DFT results

[r2SCAN meta-GGA] MgMnAu2 [Fm-3m]: elastic constant (C11) = 123 GPa, elastic constant (C12) = 98.0 GPa, elastic constant (C44) = 64.2 GPa
[r2SCAN+U+rVV10] Rb3NaMn2Br9 [P-3m1]: electrons per atom (filled shells, Rb 4p) = 6.0, band centre from the Fermi level (filled shells, Rb 4p) = -9.84 eV, electrons per atom (filled shells, Mn 3d) = 5.2, band centre from the Fermi level (filled shells, Mn 3d) = -3.88 eV, electrons per atom (filled shells, Br 4p) = 5.6, band centre from the Fermi level (filled shells, Br 4p) = -1.90 eV
[r2SCAN+rVV10] LiCe2I6 [P-1]: energy above hull = 48 meV/atom, cohesive energy = 3.64 eV/atom, density = 4.80 g/cm³, formation energy with spin-orbit coupling = -1.504 eV/atom
[r2SCAN+rVV10] CsRbZnBr4 [P21/m]: energy of formation = -1.66 eV per atom
[r2SCAN meta-GGA] α-ZnP2O6: field gradient Vzz (Zn) = -2.47 ×10²¹ V/m², field gradient's asymmetry (Zn) = 0.02, quadrupole coupling size (Zn) = 7.29 MHz, highest NQR line (Zn) = 2.19 MHz, field gradient Vzz (P) = -7.43 ×10²¹ V/m², field gradient's asymmetry (P) = 0.30
[r2SCAN meta-GGA] TiV2Mo [Immm]: elastic constant (C11) = 277 GPa, elastic constant (C12) = 120 GPa, elastic constant (C13) = 100 GPa, elastic constant (C22) = 247 GPa, elastic constant (C23) = 137 GPa, elastic constant (C33) = 237 GPa
[r2SCAN meta-GGA] Ga7Al3 [P-1]: bulk modulus = 64 GPa
[r2SCAN meta-GGA] Nb2NiSn [P4/mmm]: absorption of a small sphere in water (400 to 700 nm) = 16 μm²/μm³, absorption of a small sphere in water (700 to 1350 nm) = 4.9 μm²/μm³
[r2SCAN meta-GGA] Hf4MnCuP2 [Pm]: resistivity times mean free path along worst axis = 55.1 ×10⁻¹⁶ Ω m², spin polarisation of current = 39 %
[r2SCAN meta-GGA] BaIr2Cu [R3m]: volume = 22.9 Å³ per atom
[r2SCAN+rVV10] Ba3Sb2 [R-3c]: electron mass (in the ab plane) = 0.34 m_e, electron mass (along c) = 0.21 m_e
[r2SCAN meta-GGA] Ta2CoP [P21/m]: volume = 14.2 Å³ per atom
[r2SCAN meta-GGA] CaNiIn5 [P4/mmm]: energy of formation = -0.32 eV per atom
[r2SCAN + spin-orbit coupling] Sr2YbSbBr3 [P4/mmm]: valence spin splitting = 0.00 meV, valence spin splitting coefficient α = 0.00 eV Å, conduction spin splitting = 0.00 meV, conduction spin splitting coefficient α = 0.00 eV Å
[r2SCAN meta-GGA] CaAu3 [P63/mmc]: states at the Fermi level per eV per atom of its element (Ca 3d) = 0.31, states at the Fermi level per eV per atom of its element (Au 5d) = 0.080
[r2SCAN meta-GGA] Ti4Ta2C5 [C2/m]: plasma frequency = 3.63 eV, rms Fermi velocity = 4.29 ×10⁵ m/s, resistivity times mean free path = 16.7 ×10⁻¹⁶ Ω m², lowest plasma frequency = 3.22 eV, highest plasma frequency = 4.27 eV, resistivity times mean free path along best axis = 12.6 ×10⁻¹⁶ Ω m²